Calculated properties

We ran r2SCAN meta-GGA on vanadyl arsenate (P1) and found that its density is 3.24 g cm⁻³ and its crystal binding energy relative to isolated atoms is 4.78 eV per atom. When HfSn3O5 (P21/c) is calculated with r2SCAN+rVV10, the density is 7.47 g cm⁻³, the energy relative to competing phases is 38 meV atom⁻¹, the crystal binding energy relative to isolated atoms is 5.71 eV per atom and the total DOS at the Fermi energy is 0.01 per eV per atom. When strontium bromide (P42/mnm) is calculated with r2SCAN meta-GGA, the density is 3.48 g cm⁻³, the energy relative to competing phases is 29 meV atom⁻¹ and the crystal binding energy relative to isolated atoms is 3.88 eV per atom. In the lab, SrBr2 (P4/n) shows a density of 4.2 g/cm³ (297 K) and a cohesive energy of 263.6 kcal/mol, or 3.81 eV per atom. We ran r2SCAN meta-GGA on Au2 O5 Pt1 Zr1 (C2) and found that its density is 9.48 g cm⁻³, its energy relative to competing phases is 148 meV atom⁻¹ and its crystal binding energy relative to isolated atoms is 4.94 eV per atom. When Mo2 O6 Sn1 (P21/c) is calculated with r2SCAN+U+rVV10, the density is 6.44 g cm⁻³, the energy relative to competing phases is 4 meV atom⁻¹ and the total DOS at the Fermi energy is 0.06 per eV per atom. When La5Cu4GaAl15 (I4mm) is calculated with r2SCAN meta-GGA, the density is 4.78 g cm⁻³, the energy relative to competing phases is -4 meV atom⁻¹, the crystal binding energy relative to isolated atoms is 4.19 eV per atom and the total DOS at the Fermi energy is 0.22 per eV per atom. We ran r2SCAN+U on Cr5 La5 O14 (C2/c) and found that its density is 6.69 g cm⁻³ and its energy relative to competing phases is 48 meV atom⁻¹. We ran r2SCAN meta-GGA on Ti2FeRh2Sn2 (R3m) and found that its density is 8.42 g cm⁻³, its energy relative to competing phases is 14 meV atom⁻¹, its crystal binding energy relative to isolated atoms is 5.08 eV per atom and its total DOS at the Fermi energy is 0.41 per eV per atom. When Mg1 S4 Zn3 (R-3m) is calculated with r2SCAN meta-GGA, the density is 4.37 g cm⁻³, the energy relative to competing phases is 242 meV atom⁻¹ and the crystal binding energy relative to isolated atoms is 3.16 eV per atom. When MnZr3N5 (C2/m) is calculated with r2SCAN meta-GGA, the density is 6.33 g cm⁻³, the energy relative to competing phases is 38 meV atom⁻¹, the crystal binding energy relative to isolated atoms is 6.41 eV per atom and the total DOS at the Fermi energy is 0.12 per eV per atom. We ran DFT (PBEsol) on Co5 Fe2 Ga1 (P4/mmm) and found that its density is 9.01 g cm⁻³, its energy relative to competing phases is 46 meV atom⁻¹ and its total DOS at the Fermi energy is 0.93 per eV per atom. When ZnCo3MnFe6GeO16 (Cm) is calculated with r2SCAN+U, the density is 5.27 g cm⁻³ and the energy relative to competing phases is 42 meV atom⁻¹.